Simulation summary

Q: What does HSE06 on r2SCAN geometries give for an O atom (bonded to 1 In and 2 Ga; 2.95 Å from the defect) at an O vacancy holding one H (charge -1; as H on metal; the missing O was bonded to 2 In, 1 Ga and 1 Zn; nearest metals Ga at 1.8 Å, In at 1.9 Å, Zn at 2.6 Å, In at 3.0 Å and Ga at 3.6 Å) in amorphous indium gallium zinc oxide with an atomic ratio of In:Ga:Zn = 1:3:2 (remark: such values missed their lab check; a learned potential made the glass; it may ionize in a larger cell; metals trap two of the electrons, and in HSE06 such forms are almost never as stable as charge +1)?
A: The ¹⁷O quadrupolar coupling constant C_Q is 4.73 MHz.

Q: What does HSE06 give for W_Hf point defect in suspended monolayer 1T-HfS2 (remark: a lower bound, as the guest's own compounds aren't counted; not checked against measurements)?
A: The neutral defect formation energy (Hf-rich, W from bcc W) is 4.49 eV and the neutral defect formation energy (S-rich, W from bcc W) is -0.82 eV.

Task: estimate the r²SCAN result for Zn migration by the vacancy mechanism in fluorite-type CoSi2 (space group Fm-3m) (path: the lowest for long-range travel, on Co's site, paired with a vacancy of Co) (remark: not checked against measurements).
Answer: lowest principal value of the elastic dipole difference, saddle point minus orientation-averaged ground state (positive = expansive) 5.4 eV, ΔP2 (ΔP1 ≤ ΔP2 ≤ ΔP3), principal values of the saddle-point elastic dipole minus the orientation-averaged ground-state dipole, positive = expansive 7.8 eV and ΔP_max, largest principal elastic dipole of the transition state after subtracting the orientation-averaged ground-state dipole (positive for dilatation of the crystal) 11.4 eV

Task: estimate the r2SCAN+rVV10 result for a single Al atom on unsupported pristine single-layer graphene at 2% equibiaxial tensile strain (remark: this method missed its lab check; may not be converged).
Answer: binding energy at the most stable site, relative to the free atom (positive = bound) 1.24 eV, transition-state energy relative to the isolated atom, for passage through the sheet 7.03 eV, lowest-energy-site energy with respect to bulk aluminum 2.50 eV and energy of the penetration transition state referenced to bulk Al 10.76 eV